a free-standing (101) film of 8 cation layers cut from polar orthorhombic (Pca21) HfO2, polar axis c, 1×2 cell, with 1 × (OH⁻ added on the positive face and H⁺ added on the negative face) per 73 Å² cell by r²SCAN+rVV10 (remark: not checked against measurements; the bare film is only metastable; sensitive to the arrangement of H) → ionisation energy minus that of the adsorbate-free film (taken from the bulk valence band edge, mean of both sides) -0.14 eV
Pca2_1 ZrO₂ (011) slab in vacuum (8 cation layers), polar axis c, with 1 × (F⁻ added on the positive face and H⁺ added on the negative face) per 38 Å² cell by one-shot HSE06 on r²SCAN+rVV10 orbitals and geometries (remark: not checked against measurements; the bare film is only metastable; sensitive to the arrangement of H) → ionisation energy minus that of the adsorbate-free film (taken from the bulk valence band edge, mean of both sides) 1.11 eV